DFT results

Task: estimate the PET-OMAD-S+D3(BJ) (machine-learned potential) result for N on the C site (site 1 of 2) in SiC (carborundum) [Cmc2₁] (under +2% of biaxial strain in the (11-20) plane, 1 in 16).
Answer: energy of substitution -1.43 eV

Task: estimate the PBE result for Cu on the Ag site in CaAg [Cmcm] (1 in 12).
Answer: energy of substitution 0.46 eV

Task: estimate the WC result for Mg substituting for Cu in chalcopyrite CuGaSe2 [I-42d] (under -1.6% of biaxial strain in the (001) plane, 1 in 8) (remark: doubtful: it includes the strain energy of another functional's geometry).
Answer: energy of substitution -0.79 eV

Task: estimate the PET-MAD-S 1.6 (machine-learned potential) result for Si substituting for Al in chalcopyrite CuAlSe2 [I-42d] (1 in 8).
Answer: energy of substitution 2.22 eV

Task: estimate the PBEsol result for Cd substituting for Ga (site 4 of 4) in Ga4Al4P3As5 [Pm] (1 in 8).
Answer: energy of substitution 1.24 eV

Q: What does WC give for Mo on the In site in corundum-type diindium trioxide (1 in 16) (remark: doubtful: it includes the strain energy of another functional's geometry)?
A: The energy of substitution is 0.70 eV.

Task: estimate the MACE-MPA-0 (machine-learned potential) result for Cl on the S site in FeIn₂S₄ (iron diindium tetrasulfide) [I4₁/amd] (1 in 16).
Answer: energy of substitution -0.66 eV

Q: What does PBE give for Sb on the As site in Ga₅P₄As [I4̄] (1 in 4)?
A: The energy of substitution is 0.70 eV.

Q: What does PET-OMAD-S (machine-learned potential) give for Si on the Ga site (site 2 of 2) in InGa₂Al₃N₆ [P1] (1 in 4)?
A: The energy of substitution is -1.14 eV.

Task: estimate the PET-OMat-S (machine-learned potential) result for Mn on the Fe site in B2 FeCo [Pm3̄m] (1 in 16).
Answer: energy of substitution -0.07 eV

Q: What does MACE-MPA-0 (machine-learned potential) give for Mo on the Zr site (site 2 of 2) in HfZr₂TiN₄ [P2/m] (1 in 8)?
A: The energy of substitution is 2.60 eV.

Task: estimate the MACE-MPA-0+D3(BJ) (machine-learned potential) result for Sb on the Te site (site 2 of 2) in Mo₂SSe₂Te [P3m1] (1 in 6).
Answer: energy of substitution 0.53 eV